Calculations on a Pt interstitial defect (Pt(i)) in wurtzite CdS with HSE06 (remark: a lower state may be missing; a further charge may be stable; this method missed its lab check) yield a most positive stable charge state of 2 e and a minimum stable charge state of 0.00 e.

With DD-r²SCAN, we obtain for the Fe-N pair (Fe(Ga)–N(i)) in wurtzite GaN (#186) (net spin 4 μB at charge 0 and 3 μB at charge -1) a ΔQ (0/-1) of 1.47 amu^½ Å and a max. atomic displacement, 0/-1 of 0.10 angstrom.

Calculations on an O atom (bonded to 1 In and 2 Ga; 3.72 Å from the defect) at interstitial H (charge +1; as a hydroxyl; nearest metals Ga at 2.3 Å, In at 2.6 Å, In at 2.6 Å, Ga at 2.7 Å and Ga at 2.7 Å) in amorphous In-Ga mixed oxide with a molar In-to-Ga ratio of 1:2 with LAK on r²SCAN geometries (remark: such values missed their lab check; a learned potential made the glass) yield a ¹⁷O quadrupole coupling constant (C_Q) of 4.14 MHz.

With HSE06, we obtain for an Al-on-Zr substitution (AlZr) in t-ZrO2 a magnitude of the Al displacement from its lattice site for defect charge +3 of 0.45 angstrom.

Calculations on the decomposition of SiH2I2* to SiHI2* + H* over Co/Si-terminated CoSi(100) in the presence of preadsorbed atomic chlorine (8.5 atoms/nm²) (1.17 nm² cell) with harmonic transition-state theory on r²SCAN+rVV10//rev-vdW-DF2 (remark: the same calculation in rev-vdW-DF2 missed its lab check on clean surfaces' barriers; the surface itself rearranges; the layer rearranges into a higher form than its reference, and a lower one may exist; the slab's lower magnetic state isn't used) yield a lg(k_rev/s⁻¹) at 300 °C, site-normalised, unit coverages of 9.0.

With HSE06, we obtain for the Mg-Zn pair (MgGa–ZnGa) in β-Ga2O3 (#12) (charge 0, spin 1, on the Ga site with 4 O at a mean 1.84 Å and the Ga site with 6 O at a mean 2.00 Å, about C1 symmetry, nucleus: Ga with 4 O at 1.81 to 1.89 Å, 1.89 Å from the atom with the most spin) (remark: the ground state is unsure; the isotropic part lacks core polarization) a gallium-69 contact hyperfine constant of -37.7 MHz and a b(⁶⁹Ga) (axial hf term, A∥ = a + 2b) of -0.57 MHz.

With LAK on r²SCAN geometries, we obtain for ZnTe (F-43m) with Na on 6.25% of the Zn sites (1.1×10²¹ cm⁻³) (periodic array of neutral dopants, at the undoped r2SCAN+rVV10 lattice, no spin-orbit coupling) (remark: the same calculation in HSE06 missed its lab check) a calculated ΔE_g on doping (host-like band edges) of 0.020 eV.

Calculations on Sc(acac)3 adsorbed on Al/Sc-terminated Al3Sc(111) precovered with 2.5 CH3CH(CH2)CH3 per nm² (2.03 nm² cell, acac: acetylacetonate) with rev-vdW-DF2 yield a shortest adsorbate-to-substrate Sc–Al bond distance of 3.11 angstrom, a shortest adsorbate-to-substrate C–Sc bond distance of 2.44 angstrom, a shortest adsorbate-to-substrate O–Al bond distance of 1.87 angstrom, a shortest adsorbate-to-substrate C–Al bond distance of 2.16 angstrom, a shortest adsorbate-to-substrate O–Sc bond distance of 2.14 angstrom and a r_max(C–C), adsorbate-internal bonds of 1.53 angstrom.